Simulation summary

We ran MACE-MPA-0 (machine-learned potential) on Pb2ZrTiO6 [I4mm] and found that its formation energy is -2.5 eV/atom.
We ran LDA on the scandium manganese aluminum oxide Sc2MnAlO6 [P4/mmm, tetragonal] and found that its formation energy is -2.9 eV/atom.
When ordered Hf0.75Zr0.25O2 [Pmm2, orthorhombic] is calculated with WC (remark: doubtful: it includes the strain energy of another functional's geometry), the formation energy is -3.7 eV/atom.
When Ge2ScTaTe2 [P4mm, tetragonal] is calculated with RPBE (remark: doubtful: it includes the strain energy of another functional's geometry), the formation energy is -0.4 eV/atom.
When AlBBaF2O3 [P-62c, hexagonal] is calculated with revPBE (remark: doubtful: it includes the strain energy of another functional's geometry), the formation energy is -3.0 eV/atom.
When ordered In0.5Ga1.5O3 [Cm, monoclinic] is calculated with RPBE (remark: doubtful: it includes the strain energy of another functional's geometry), the formation energy is -1.5 eV/atom.
We ran PBE on AlBC [P-6m2, hexagonal] and found that its formation energy is 0.2 eV/atom.
When Cs3ZnCl5 [I4/mcm] is calculated with PET-OMat-S (machine-learned potential), the formation energy is -1.9 eV/atom.
We ran PET-OMat-S+D3(BJ) (machine-learned potential) on BiSbSe3 [C2/m, monoclinic] and found that its formation energy is -0.3 eV/atom.
When SSe7Sn2Zr2 [Cm, monoclinic] is calculated with PBE+D3(BJ), the formation energy is -0.8 eV/atom.
We ran PBEsol on the Cr-Fe-Pt-Ni compound CrFePt2Ni4 [Pmmm, orthorhombic] (remark: doubtful: it includes the strain energy of another functional's geometry) and found that its formation energy is -0.1 eV/atom.
When TaMoCN [Pmm2] is calculated with PBE, the formation energy is -0.6 eV/atom.